DFT results

Compound & Functional & Remark & BE at the most stable site (vs. gas-phase atom, positive if bound) [eV] & Relative stability vs an adatom on the pristine sheet at the deepest site (negative = more stable) [eV] \\
\hline
one Si atom on free-standing graphene with a six-atom hole (one ring) & r²SCAN+rVV10 & barely checked against measurements & 6.96 & -6.39 \\